First-principles data

According to MACE-MPA-0 (machine-learned potential), SnPbCs2Br5Cl (Amm2) has a formation energy of -1.45 eV/atom.